With LDA, we obtain for HfMoZr6O16 (I222) (remark: doubtful: it includes the strain energy of another functional's geometry) a mixing energy relative to HfZr$_3$O$_8$ and MoZr$_3$O$_8$ in the C222 structure of 3.039 meV per atom.